DFT results

Calculations on TaCo2Cu in Fm-3m, cubic with HSE06 hybrid DFT yield a formation energy of 0.18 eV per atom.
Calculations on AgIn2F7 in R-3m, rhombohedral with r2SCAN meta-GGA (remark: doubtful: two programs disagree under PBEsol) yield a theoretical smallest direct gap of 1.119 eV.
Calculations on Rh4NiCu5 in P3m1, trigonal (+1% equibiaxial strain in (0001), other strain components zero) with HSE06 hybrid DFT yield a density of states within about 0.2 eV of the Fermi level of 0.411 states/eV per atom, a spin polarisation near the Fermi level of -9.66 % and a largest spin moment on one atom of 1.205 μB.
Calculations on strontium fluoride (SrF2) in P4/nmm, tetragonal with HSE06 hybrid DFT yield a theoretical band gap of 8.74 eV.